Mg$_{3}$HgZn$_{2}$S$_{6}$ [No. 8]; DFT (PBEsol); calculated widest gap near the Fermi level: 1.690 eV; calculated gap between filled and empty levels: 1.690 eV
Ag$_{3}$Pd$_{3}$InSb [No. 44]; HSE06 hybrid DFT (remark: doubtful: the cell and its end members may not have kept one structure); energy of mixing from Ag6InSb and Pd6InSb in the I4/mmm structure: -80.27 meV/atom
(101)-oriented Zr$_{4}$Mn surface [No. 87], 8.9 Å film; vdW-DF-C09; density of states within about 0.2 eV of the Fermi level: 1.111 states/eV per atom
(10$\bar{1}$0)-oriented Y$_{3}$Bi$_{2}$S surface [No. 164], 14.6 Å film; r²SCAN+SOC (remark: doubtful); density of states within about 0.2 eV of the Fermi level: 0.434 states/eV per atom
Hf5ZrRu6 [Cmmm], (010) surface, 20.5 Å film; r2SCAN meta-GGA; surface energy: 2.52 J/m2
Ba3O [Cmme]; r2SCAN meta-GGA; volume: 55.6 Å³/atom
BaSrCu [P1], Au substituting for Cu (site 2 of 2), 1 in 12; DFT (PBEsol); lattice constant a: 4.350 Å; lattice constant b: 7.419 Å; lattice constant c: 8.042 Å; mean distance from the doped site to its 2 nearest neighbours: 2.602 Å; change in volume per atom: 0.464 %
CsHSe [No. 11]; r²SCAN+SOC; calculated band gap: 3.05 eV